Calculated properties

| Compound | Space group | Functional | Remark | Mixing enthalpy with respect to R3m Bi₂Se₂Te and R3m Bi₂S₂Te [meV atom⁻¹] |
|---|---|---|---|---|
| Bi6Se4S2Te3 | Cm | optB88-vdW | doubtful: it includes the strain energy of another functional's geometry | 4.228 |